- CsCuUSe3 (space group Cmcm): r2SCAN+rVV10 average Bader charge of Cs 0.80 e, average Bader charge of Cu 0.34 e, average Bader charge of U 1.95 e, average Bader charge of Se -1.03 e
- IrV2S6 (space group P-1): r2SCAN+rVV10 shifted to the HSE06 gap long-wavelength limit of the optical refractive index n_∞ 3.60, high-frequency dielectric constant 13.0, real part of the complex refractive index at 589 nm 4.00, long-wavelength birefringence 0.917, birefringence value (Δn) at λ = 589 nm 1.174, direct absorption onset at α = 1 μm⁻¹ 1.33 eV
- Sr2Cu(SeO3)3 (space group P-1): r²SCAN shear modulus 25.4 GPa, modulus of elasticity in tension 64.8 GPa, Poisson ratio 0.28, theoretical density 4.59 g/cc, bulk modulus under hydrostatic loading 47.6 GPa, universal anisotropy index (5G_V/G_R + K_V/K_R − 6) 0.52
- Y5P4O (space group I4): r²SCAN shear modulus 58.6 GPa, modulus of elasticity in tension 143 GPa, Poisson ratio 0.22, theoretical density 4.53 g/cc, bulk modulus under hydrostatic loading 83.9 GPa, universal anisotropy index (5G_V/G_R + K_V/K_R − 6) 0.31
- SrLa2Ag2 (space group Cmcm): r²SCAN interband part of Im ε(ω) at a photon energy of 3 eV 7.8, interband part of Im ε(ω) at a photon energy of 5 eV 4.8
- Nb4AlSnC2 (space group P-6m2): r²SCAN tin 5p occupation number per atom 2.7, Sn 5p-band center vs. E_F (occupied states) -4.00 eV, carbon 2p occupation number per atom 3.1, C 2p-band center vs. E_F (occupied states) -4.74 eV
- BaTiP2S8 (space group P-3): r²SCAN mean Bader atomic volume of barium 27.0 Å3, mean Bader atomic volume of titanium 9.1 Å3, mean Bader atomic volume of phosphorus 10.5 Å3, mean Bader atomic volume of sulfur 26.2 Å3
- Ca2LaIrO6 (space group P21/c): r²SCAN shear modulus 50.8 GPa, modulus of elasticity in tension 135 GPa, Poisson ratio 0.32, theoretical density 6.15 g/cc, bulk modulus under hydrostatic loading 128 GPa, universal anisotropy index (5G_V/G_R + K_V/K_R − 6) 0.43